Computed values

freestanding Al2O3 thin film with (001) surfaces and 6 cation layers derived from the bulk θ structure (C2/m), indexing cell 11.8 × 2.9 × 5.6 Å, surface cell 2×1, H2O coverage per face: 1 per 34 Å² by r2SCAN+rVV10 (remark: not checked against measurements) → energy relative to the bulk α (corundum, R-3c) phase and free H2O at 0 K 248.6 meV per cation, energy of the crystal that it was cut from relative to the bulk α (corundum, R-3c) phase 76.9 meV per cation